First-principles data

formula  space group  case  method  remark  surface energy per unit area [J m⁻²]
SrPtGe  P213, #198  (001) slab, 9.9-Å-thick slab  DFT (r2SCAN)  -  1.09
TaWSi4  P4/mmm, #123  (110) slab, 6.8-Å-thick slab  MS0  doubtful: it includes the strain energy of another functional's geometry  2.45
V2RhPd2  I4/mmm, #139  (110) slab, 7.6-Å-thick slab  DFT (LDA)  doubtful: it includes the strain energy of another functional's geometry  2.76
NaScGe2O6  C2/c  (001) surface, 5.3 Å film  r2SCAN+D3(BJ)-ATM  -  1.40
Fr2TaOCl5  I4mm  (100) surface, 3.5 Å film  r2SCAN+D3(BJ)-ATM  doubtful: it includes the strain energy of another functional's geometry  0.16
CaCuSb  P63/mmc, #194  (11-20) slab, 6.6-Å-thick slab  GAM  -  0.67
WPd12  Im-3, #204  (001) slab, 3.7-Å-thick slab  vdW-DF3-opt2  doubtful: it includes the strain energy of another functional's geometry  2.06
CaPtGa2  Cmcm, #63  (010) slab, 15.1-Å-thick slab  WC  doubtful: it includes the strain energy of another functional's geometry  1.01
MnGa2O4  C2/m, #12  (110) slab, 11.5-Å-thick slab  DFT-PBEsol  not the ground state  0.96
LaRuFeP2  I-4m2  (100) surface, 7.8 Å film  MACE-MPA-0 (machine-learned potential)  -  1.39
Ta4WRu  P4/mmm, #123  (110) slab, 4.5-Å-thick slab  optB88-vdW  doubtful: it includes the strain energy of another functional's geometry  2.98
TiWO3  C2/m, #12  (100) slab, 10.4-Å-thick slab  SCAN+rVV10  doubtful: it includes the strain energy of another functional's geometry  1.54